Calculations on sodium manganese dioxide (NaMnO2) (P2/c) (ε_biax = -2.4% in the (010) plane) with GGA-PBEsol yield a d_max from Na to its first coordination shell of 2.351 Å and an out-of-plane strain normal to (010) of 1.447 %.

Calculations on Na9Ga4 (Cmcm) with r²SCAN yield a d_max from Na to its first coordination shell of 3.934 Å.